DFT results

When the (11-20) surface of PdAu (space group R-3m) (7.2 Å film) is calculated with CHGNet 0.3.0 (machine-learned potential), the surface energy is 0.82 J/m².

When NiFe2Ru (space group P4/mmm) is calculated with PET-OMat-S (machine-learned potential), the shear modulus (Hill average) is 52.92 GPa, the Young's modulus (Hill average) is 143.2 GPa, the elastic constant C11 is 195.2 GPa, the elastic constant C12 is 170.1 GPa, the elastic constant C13 is 134.3 GPa and the elastic constant C33 is 201.9 GPa.

We ran r2SCAN on the (110) surface of zinc-blende InSb (space group F-43m) (11.5 Å film) and found that its ionization potential is 4.74 eV. Experiment gives it an ionisation energy of 4.84 eV (single crystal, (110) face, 1x1 surface).

We ran r2SCAN on a (010)-oriented BiSbTe4 surface (space group C2/m) (9.2 Å thin film) and found that its electron affinity is 3.97 eV.

When ordered Si0.5Ge0.5 (space group Cm) is calculated with PW91, the computed band gap is 0.46 eV. Experimentally, Si0.5Ge0.5 (alloy, amorphous) has an optical gap of 1.45 eV (film, hydrogenated a-Si,Ge:H, about 50 at.% Ge, glow discharge, Tauc plot).

We ran LDA on a nanosheet of ε-GaTe (3-layer slab) and found that its electron affinity is 4.28 eV.

When Y3Si2I (space group P-3m1) is calculated with PBEsol, the energy of formation is -0.91 eV per atom.

We ran PBEsol on a neutral F vacancy (V_F) (site 4 of 4) in CsAs4F13 (space group I-4) (36-site supercell) and found that its net spin moment of the cell is 1 μB.